Simulation summary

With MACE-MPA-0 (machine-learned potential), we obtain for SnGe2SiSe8 (space group P-4) a shear modulus (Hill average) of 10.43 GPa, a Young's modulus (Hill average) of 25.84 GPa, an elastic constant C11 of 29.18 GPa, an elastic constant C12 of 1.90 GPa, an elastic constant C13 of 15.53 GPa and an elastic constant C33 of 32.34 GPa.
Calculations on C4 Ta1 Ti3 (space group No. 221) (on the lattice of Hf3TaC4) with PET-MAD-S 1.6 (machine-learned potential) yield a shear modulus (Hill average) of 134.9 GPa, a Young's modulus (Hill average) of 315.4 GPa, an elastic constant C11 of 308.8 GPa, an elastic constant C12 of 83.69 GPa, an elastic constant C44 of 152.3 GPa and a Poisson's ratio (Hill average) of 0.169.
Calculations on InGeP (space group P3m1) with PET-OMat-S (machine-learned potential) yield a shear modulus (Hill average) of 33.60 GPa, a Young's modulus (Hill average) of 84.05 GPa, an elastic constant C11 of 105.0 GPa, an elastic constant C12 of 33.78 GPa, an elastic constant C13 of 26.21 GPa and an elastic constant C33 of 123.4 GPa.
Calculations on H6 Ni1 Pd1 Rb2 (space group No. 164) (on the lattice of K2PdNiH6) with r²SCAN yield a shear modulus (Hill average) of 16.25 GPa, a Young's modulus (Hill average) of 43.05 GPa, an elastic constant C11 of 53.95 GPa, an elastic constant C12 of 28.32 GPa and an elastic constant C13 of 14.99 GPa.
Calculations on Cd1 Hg1 S4 Zn2 (space group No. 40) with Stillinger-Weber (force field) yield a shear modulus (Hill average) of 29.35 GPa, a Young's modulus (Hill average) of 77.84 GPa, a highest zone-centre vibration of the computed cell of 449.3 cm⁻¹, an energy relative to the I-4 order of 6.133 meV/atom, a Poisson's ratio (Hill average) of 0.326 and a longitudinal speed of sound in a polycrystal of 4.618 km/s.
With PET-OMat-S (machine-learned potential), we obtain for Cu3 Ga1 Te4 (space group No. 121) (on the lattice of Ag3GaTe4) a shear modulus (Hill average) of 12.90 GPa, a Young's modulus (Hill average) of 32.14 GPa, an elastic constant C11 of 32.45 GPa, an elastic constant C12 of 15.37 GPa, an elastic constant C13 of 14.87 GPa and an elastic constant C33 of 34.16 GPa.
With EAM (force field), we obtain for Co1 Fe6 Ni1 (space group No. 187) a shear modulus (Hill average) of 30.79 GPa, a Young's modulus (Hill average) of 85.36 GPa, an elastic constant C11 of 174.1 GPa, an elastic constant C12 of 145.0 GPa, an elastic constant C13 of 61.40 GPa and an elastic constant C33 of 242.8 GPa.
Calculations on rock-salt yttrium monoselenide (space group No. 225) with PET-OMat-S (machine-learned potential) yield a shear modulus (Hill average) of 17.04 GPa, a Young's modulus (Hill average) of 47.52 GPa, an elastic constant C11 of 179.3 GPa, an elastic constant C12 of 22.34 GPa, an elastic constant C44 of 1.20 GPa and a Poisson's ratio (Hill average) of 0.394.